Calculated properties

Formula, Symmetry, Case, Method, Remark, Result, experimental value
InSb (110) surface, -, 13.8 Å film, rSCAN, doubtful: it includes the strain energy of another functional's geometry, surface energy 0.4 J/m2, -
ordered GaTe0.125S0.125Se0.75, Cm, -, GLLB-SC, -, hole mass (harmonic mean over directions) 0.340 m_e, -
ordered Hf0.5Zr0.5O2, P21/m, "neutral vacancy on the oxygen sublattice (VO) (site 2 of 4), 24-atom cell, from the pure elements", DFT-PBE, doubtful: it includes the strain energy of another functional's geometry, formation energy 5.7 eV, -
Pt2Si3 (0001) surface, P63/mmc, 6.1 Å film, DFT (LDA), -, work function 4.5 eV, -
NiBr2, R-3m, "sheet, 2 layers", rVV10, -, largest spin moment on one atom 1.410 μB, -
ordered CoGe0.5Si0.5 (001) surface, P21, 13.5 Å film, DFT-PBE, doubtful: it includes the strain energy of another functional's geometry, surface energy 1.8 J/m2, -
cubic BAs, F-43m, "neutral boron-on-arsenic antisite (BAs), 32-atom cell, As-rich", DFT-PBEsol, -, formation energy 2.5 eV, -
TiSiO4, F-43m, "antimony incorporated on the silicon sublattice (SbSi), 1 in 4", PET-OMat-S+D3(BJ) (machine-learned potential), -, substitution energy 5.9 eV, -
AlBNP, P3m1, "neutral vacancy on the boron sublattice (VB), 36-atom cell", PBE+D3(BJ), -, calculated widest gap near the Fermi level 0.303 eV; calculated gap between filled and empty levels 0.000 eV, -
Sn2PtS3Se3, -, "neutral vacancy on the selenium sublattice (VSe) (site 1 of 3) in a sheet, 27-atom cell, from the pure elements", r2SCAN+SOC, doubtful: it includes the strain energy of another functional's geometry, formation energy 1.9 eV, -
Al, -, "film with its surfaces parallel to the (0001) planes, about 12 Å thick", DFT-PBE, -, work function 4.1 eV, -
CdSiN2 (11-20) surface, R3m, 9.4 Å film, WC, -, electron affinity 4.5 eV, -
HfTaC2 (11-20) surface, R-3m, 8.0 Å film, SevenNet-0 (machine-learned potential), -, surface energy 2.9 J/m2, -
rutile TiO2, P42/mnm, "(001) surface, 8.9 Å film", DFT-PBE, -, electron affinity 3.9 eV, "TiO2 (rutile, P42/mnm): electron affinity = 4 eV (single crystal, derived from Au barrier height, assuming effective mass 9 m0, Au Schottky barrier)"
Hf4Ti3IrSi8, Pm, -, DFT-r2SCAN, -, mean distance from Ti to its 7 nearest neighbours 2.634 Å, -
RhCo (11-20) surface, R-3m, 3.9 Å film, MACE-MPA-0 (machine-learned potential), -, surface energy 2.3 J/m2, -
PtNiCuZn, Pmm2, -, DFT-PBE, -, lattice constant a 2.695 Å; lattice constant b 3.670 Å; lattice constant c 5.308 Å; density 12.10 g/cm³; mean distance to the nearest neighbour 2.597 Å; shortest distance between two atoms 2.579 Å, -
rock-salt SnAs (110) surface, -, 8.1 Å film, DFT-PBEsol, -, work function 4.8 eV, -
BiSbSe2Te, R3m, "2D form, 3 layers", PBE+D3(BJ), -, electron affinity 4.7 eV, -
zinc-blende AlN (110) surface, -, 9.2 Å film, DFT (LDA), -, electron affinity 3.2 eV, "AlN (wurtzite, P63mc): electron affinity = 1.9 eV (298 K)"
spinel Sn3N4, Fd-3m, "neutral Sn vacancy (4-fold site), 28-atom cell", DFT-PBE, "doubtful: the moment doesn't fit the electron count, so bands are partly filled on this k-mesh", net spin moment of the cell 0.886 μB; largest spin moment on one atom 0.079 μB, -
PdNiGe, Pmn21, -, MACE-MPA-0 (machine-learned potential), -, bulk modulus 119 GPa, -
ordered Ga0.5Al0.5N (11-20) surface, P3m1, 4.8 Å film, HSE06@PBE, -, calculated smallest direct gap 2.697 eV, -
NiB (001) surface, Cmcm, 7.4 Å film, DFT-PBEsol, -, surface energy 2.8 J/m2, -
FePtNi6, Fm-3m, "neutral Pt vacancy, 32-atom cell", DFT-r2SCAN, -, density of states within about 0.4 eV of the Fermi level 0.848 states/eV per atom; spin polarisation near the Fermi level -63.69 %; net spin moment of the cell 31.7 μB; largest spin moment on one atom 3.288 μB, -
In5GaAs6, Pm, -, DFT-PBE, -, lattice constant a 7.489 Å; lattice constant b 4.316 Å; lattice constant c 10.57 Å, -
Ta2O5, C2/m, "tin incorporated on the tantalum sublattice (SnTa), 12.5% Sn", HSE06@PBE, -, calculated gap between filled and empty levels 2.968 eV; net spin moment of the cell 1 μB; largest spin moment on one atom 0.318 μB, -
NbVC, P3m1, "neutral interstitial boron atom (B_{i}), 27-atom cell, from the pure elements", PET-MAD-S 1.6 (machine-learned potential), -, formation energy -0.8 eV, -
Ca2Ti2MnO8, C2/m, "neutral interstitial hydrogen atom (H_{i}), 26-atom cell", DFT-HSE06, -, calculated gap between filled and empty levels 1.669 eV; net spin moment of the cell 5 μB; largest spin moment on one atom 2.607 μB, -
ordered In0.4Ga0.6P0.2As0.8 (100) surface, I-4m2, 6.1 Å film, DFT-PBEsol, -, ionization energy 4.9 eV, -
ordered NiGe0.5Si0.5, Pmn21, -, MACE-MPA-0 (machine-learned potential), without LO-TO splitting, highest zone-center phonon frequency 355 cm-1, -
ordered BeCd0.5Zn0.5Te2, Cm, -, PET-OMat-S (machine-learned potential), -, shear modulus (Hill average) 24.80 GPa; Young's modulus (Hill average) 63.20 GPa, -